Calculations on Ge-H bond breaking of GeH2(GeH3)-H, modeling germanium, by water with the help of H3PO4 in aqueous medium (reactants plus 3 explicit H2O, etchant conc. 1 M, direct non-adduct route) with LC-ωPBE-D3(BJ)/SMD//B3LYP-D4 (remark: this method missed its lab check; the change with temperature is unreliable; ωB97M-V's barriers for Ge and SiGe are far above those from measured etch rates) yield a log10 of the Eyring rate per bond in s⁻¹ (80 °C, 1 mol/L of etchant) of -11.5 and a log10 of the Eyring rate per bond in s⁻¹ (160 °C, 1 mol/L of etchant) of -8.7. Calculations on intact adsorbed 1,2,4-triazole on pristine Co(0001) (θ = 1.19 nm⁻²) with r2SCAN on r2SCAN+rVV10 geometries yield a work function with the adsorbate of 3.91 eV. Calculations on a Mg–H defect pair (Mg_Hf–H_i) in ferroelectric orthorhombic HfO2 (charge 0, spin 1/2, about C1 symmetry, nucleus: Hf with 7 O at 2.02 to 2.27 Å, 2.27 Å from the atom with the most spin) with HSE06 (remark: this charge is never the stable one; the electron may be partly the host's own) yield a net spin on the atom (in its Voronoi cell) of -0.011 electrons, a net p spin on the atom (in its PAW sphere) of -0.001 electrons and a net d spin on the atom (in its PAW sphere) of -0.010 electrons. Calculations on a Be–Mg defect pair (Be_Si–Mg_Si) in 4H-SiC (space group P6_3mc, No. 186) (at two h-type Si lattice sites, spin moment 2 μB in the 0 charge state and 1 μB in the -1 charge state, the -1 state being metastable rather than the lowest-energy form) with DD-r2SCAN (remark: the spin is unsure; such values missed their lab check) yield a vertical emission energy if radiative (electron capture at charge 0) of 2.32 eV, a vertical photoionization energy (electron release from charge -1) of 2.97 eV, a vertical emission energy if radiative (hole capture at charge -1) of 0.53 eV and a vertical photoionization energy (hole release from charge 0) of 1.19 eV. With r²SCAN, we obtain for an Ag-on-Ga substitution in CuAu-I ordered InGaAs2 (total magnetization (μB): 0 for q = 0, 1 for q = -1) (remark: the spin is unsure; such barriers missed their lab check, and real ones can be far lower) a classical capture barrier from the configuration-coordinate curves (electron capture at charge 0) of 0.15 eV, a Marcus capture barrier (electron capture at charge 0) of 0.19 eV and a Marcus capture barrier (hole capture at charge -1) of 0.02 eV. Calculations on Me3SiNMe2 on the clean TiC(100) surface (molecularly adsorbed at 0.82 per nm²) with r2SCAN+rVV10 yield a deformation energy of the surface of 0.10 eV, a deformation energy of the adsorbate of 0.31 eV, an interaction energy of the deformed adsorbate and surface of -1.50 eV and a nonlocal dispersion term of the adsorption energy of -0.63 eV. Calculations on the vapor-phase ligand metathesis of HfCl4 with BBr3 giving HfBrCl3 and BBr2Cl with ωB97X-D3(BJ) yield a Hf-Cl distance (reacting bond in the first reactant) of 2.31 Å, a Hf-Cl Mayer bond order (reacting bond in the first reactant) of 1.17, a Hirshfeld charge on the Hf in the first reactant of 0.66 e, a B-Br distance (reacting bond in the second reactant) of 1.89 Å, a B-Br Mayer bond order (reacting bond in the second reactant) of 1.38 and a Hirshfeld charge on the B in the second reactant of 0.09 e. With r2SCAN+rVV10, we obtain for a gain peak (mostly the Ge-H stretch of GeH bonded to three Si) in the infrared difference spectrum (after less before, reacting groups only, field normal to the surface, 20 cm-1 line width) of the step Si-H* + Hf(NEtMe)4 → Si-Hf(NEtMe)3* + HNEtMe on Si0.5Ge0.5(100)-(2×1):H (one H bonded to each dimer atom) (1.2 nm² per periodic cell) (remark: not checked against measurements; one random arrangement of the alloy; the product may have lower forms) an infrared intensity gained (per cell, as that of one line of the same height) of 29 km/mol. Calculations on an antiparallel bilayer of GaSe-type InS on ZrSe2 with its upper layer shifted 5/12 of the cell's long diagonal from AbC CbbC stacking (sites lettered from the bottom, anions in capitals, strained to a common lattice, AbC AccA is at 1/3) with r2SCAN+rVV10 (remark: not checked against measurements) yield an energy relative to AbC AccA stacking of 10.41 meV per unit cell, an interlayer spacing between the facing atomic planes of 3.143 Å and an electrostatic potential step (vacuum above minus below) of -7.9 mV. With r²SCAN, we obtain for an O atom (bonded to 1 Ga and 3 Zn; 3.15 Å from the defect) at an O vacancy holding two H (charge +2; as one H on metal and a hydroxyl; the missing O was bonded to 1 Ga and 3 Zn; nearest metals Ga at 1.7 Å, Zn at 2.1 Å, Zn at 2.1 Å, Zn at 2.3 Å and Zn at 3.4 Å) in amorphous Ga-Zn-O with Ga:Zn = 1:5 (remark: such values missed their lab check; a learned potential made the glass) a quadrupole coupling C_Q of ¹⁷O of 3.02 MHz and a field-gradient asymmetry η of 0.16. Calculations on the reaction AlH(CH3)2* → Al(CH3)2* + H* on Al-terminated Al3Ta(110) precovered with 17.2 Al per nm² (1.4 nm² cell) with harmonic transition-state theory on r2SCAN+rVV10//rev-vdW-DF2 (remark: the same calculation in rev-vdW-DF2 missed its lab check on clean surfaces' barriers) yield a log10 of the forward rate constant in s⁻¹ (200 °C) of 7.6, a log10 of the forward rate constant in s⁻¹ (300 °C) of 8.4, a log10 of the forward rate constant in s⁻¹ (400 °C) of 9.0, a log10 of the backward rate constant in s⁻¹ (300 °C, per site at unit coverages) of 7.6 and a log10 of the reaction probability per collision from the gas (300 °C) of 0.0. With r2SCAN on HSE06 geometries, we obtain for a Ni-on-Ge substitution in rutile GeO2 (space group P4_2/mnm, No. 136) (charge -1, spin 1/2, about D2h symmetry, nucleus: Ni with 6 O at 1.88 to 2.00 Å, part of the defect and with the most spin) (remark: transition-metal guests' couplings missed their lab check; the orbital term is left out, and may be large) an axial ⁶¹Ni hyperfine coupling b (A∥ = a + 2b) of -70.2 MHz. Calculations on an In atom (bonded to 6 O; 3.57 Å from the defect) at interstitial H (charge -1; as H on metal; nearest metals Ga at 1.5 Å, Ga at 2.7 Å, Ga at 2.8 Å, Ga at 2.9 Å and Ga at 3.1 Å) in amorphous In-Ga-O with In:Ga = 1:5 with r²SCAN (remark: not checked against measurements; a learned potential made the glass; usually not the lowest form at this charge; without the cell's charged background, about 0.2 eV higher per unit of positive charge; with the core hole its sign may differ) yield an initial-state In 1s binding-energy shift (relative to its element's mean in the defect-free film) of 0.17 eV and an initial-state In 1s binding-energy shift (relative to the same atom without the defect) of 0.02 eV. Calculations on an O atom (bonded to 2 In, 1 Ga and 1 Zn; to 1 In, 1 Ga and 1 Zn without the defect; 3.93 Å from the defect) at an O vacancy with one H 2.3 Å away (charge -1; as H on metal; the missing O was bonded to 2 In and 2 Ga; the metals nearest to the vacant site are In at 1.8 Å, Ga at 2.2 Å, In at 2.4 Å, Ga at 2.4 Å and In at 2.8 Å) in a-InGaZnO (In:Ga:Zn = 3:2:1) with LAK on r2SCAN geometries (remark: such values missed their lab check; a learned potential made the glass; metals trap two of the electrons, and in HSE06 such forms are almost never as stable as charge +1) yield a quadrupole coupling C_Q of ¹⁷O of -2.33 MHz. With harmonic transition-state theory on rev-vdW-DF2, we obtain for the conversion of adsorbed (CH3)2NNH2 to adsorbed CH3N(CH2)NH2 plus adsorbed hydrogen on Ru(0001) covered beforehand by 0.6 p-cymene per nm² (1.59 nm² cell, cymene: p-cymene) (remark: this method missed its lab check on clean surfaces' barriers; may be too fast, as any rise to the separated fragments isn't counted) a log10 of the forward rate constant in s⁻¹ (200 °C) of 7.6, a log10 of the forward rate constant in s⁻¹ (300 °C) of 8.5 and a log10 of the forward rate constant in s⁻¹ (400 °C) of 9.1. With r2SCAN ΔSCF on r2SCAN+rVV10 geometries, we obtain for a C atom (in C6H18N3Ti; bonded to 3 H and N; C-N 1.47 Å; one of 5 alike) of the adsorbed product of the step Ti(NMe2)4 → Ti(NMe2)3* + NMe2* on pristine Ta(110) (θ = 0.81 nm⁻²) (remark: its lab check passed, but had no case like this; the product may have lower forms) a core-level C 1s binding energy (from the Fermi level, calibrated to one measured line) of 285.64 eV. With LDA, we obtain for orthorhombic Pca2_1 HfO2 with Al and Y on 3.12% and 3.12% of the cation sites and compensating V_O on 1.56% of the O sites (stress-free cell, one SQS of composition Hf30AlYO63, uniform +P to -P reversal, polar ↔ spacer layers) (remark: not checked against measurements) an energy of the reversed state relative to the start, with the dopants left in place of 22.2 meV per formula unit and a spontaneous polarization (half the charge switched along c) of 50.8 μC/cm². With rev-vdW-DF2, we obtain for the band of the antisymmetric Hf-Cl stretch of Cl bonded to Hf (one mode per cell) at the reacting site after the step Y-O-H* + HfCl4 → Y-O-HfCl3* + HCl (earlier: YCp3 binds at O-H and loses Cp as CpH, then H2O replaces the grafted group's Cp with OH, releasing CpH (twice)) on α-cristobalite SiO2(101) with 4.9 single silanols per nm² (1.6 nm² cell) (remark: one OH had gained or lost an atom beforehand, which the equation doesn't show; the product may have lower forms) a mean length of the stretching bonds of 2.373 Å. With LAK on r2SCAN geometries, we obtain for an O atom (bonded to 2 In and 1 Zn; 3.42 Å from the defect) at an O vacancy (charge 0; the missing O was bonded to 3 In and 1 Zn; nearest metals In at 2.1 Å, In at 2.1 Å, Zn at 2.6 Å, In at 2.9 Å and Zn at 3.7 Å) in a-InGaZnO (In:Ga:Zn = 10:1:1) (remark: such values missed their lab check; a learned potential made the glass) a quadrupole coupling C_Q of ¹⁷O of 4.12 MHz. Calculations on adsorbed OH on β-Si3N4(0001) terminated with 6.0 Cl plus 6.0 NH per nm² (molecularly adsorbed at 0.67 per nm²) with rev-vdW-DF2//r2SCAN+rVV10 (remark: not checked against measurements; at best metastable, as a reacted form is lower in r2SCAN+rVV10) yield an adsorption energy (negative if bound) of -0.51 eV. With r²SCAN, we obtain for an O vacancy near the interface of amorphous SiO2 on β-Ga2O3(-201) (3.7 Å into the β-Ga2O3 from interface 1, at a site bonded to 3 Ga, Fermi level at the VBM of β-Ga2O3, against O2 molecules) (remark: one site in one model; a nearby site is lower; a lower state of another sort isn't counted; not converged with the cell's size; not checked against measurements) a formation energy (charge +2) of 0.94 eV. With LAK on r2SCAN geometries, we obtain for an O atom (bonded to 1 In and 3 Zn; 3.86 Å from the defect) at interstitial H (charge -1; as a hydroxyl; nearest metals Zn at 2.6 Å, Zn at 2.6 Å, In at 2.6 Å, In at 2.8 Å and In at 2.8 Å) in a-InGaZnO (In:Ga:Zn = 2:1:3) (remark: such values missed their lab check; a learned potential made the glass; it may ionize in a larger cell; metals trap two of the electrons, and in HSE06 such forms are almost never as stable as charge +1; includes a lasting rearrangement of the glass) a quadrupole coupling C_Q of ¹⁷O of 2.43 MHz. With HSE06-D3(BJ)//r2SCAN+rVV10, we obtain for the ligand transfer F* + Sn(acac)2 → acac* + SnF(acac), which hands acac to a top Al atom (originally bonded to 6 F) on 6-coordinate surface site on α-AlF3(01-12) (1.92 nm² slab cell) (remark: r2SCAN+rVV10 missed its lab check on barriers; a lower path may exist; the saddle may be that of another motion) an activation barrier (from an intermediate) of 1.39 eV, a transition-state energy (relative to the separated reactants) of -1.27 eV and a reverse barrier (from the adsorbed products) of 2.43 eV. Calculations on N on O's site next to Zr on La's site in hexagonal La2O3 (space group P-3m1) (charge +3, spin 1/2, on the O site with 4 La at a mean 2.39 Å, about C1 symmetry, nucleus: N with 1 O at 1.36 Å, 1 Zr at 2.25 Å and 3 La at 2.57 to 3.26 Å, part of the defect and with the most spin) with DD-PBE0 on HSE06 geometries yield an isotropic ¹⁴N hyperfine coupling a of 22.6 MHz, an axial ¹⁴N hyperfine coupling b (A∥ = a + 2b) of 33.7 MHz, a quadrupole coupling eQVzz/h of ¹⁴N of -6.58 MHz and a net spin on the atom (in its Voronoi cell) of 0.671 electrons.